Computed values

r²SCAN gives monoclinic Zr$_{2}$Cu$_{2}$Ga$_{3}$ intermetallic (No. 11) a density of states within about 0.4 eV of the Fermi energy of 0.343 states/eV per atom.